First-principles data

Formula; Symmetry; Functional; Polycrystalline shear modulus in the Voigt-Reuss-Hill approximation [GPa]; VRH-averaged elastic modulus E [GPa]; Frequency of the highest optical mode at Γ in the computed cell [cm⁻¹]; ν_H; Longitudinal wave speed c_L in a polycrystal [km/s]; Aggregate shear-wave velocity V_S [km/s]
RhCo3Ni; Imm2; MACE-MPA-0 (machine-learned potential); 111.0; 284.2; 236.7; 0.281; 6.183; 3.415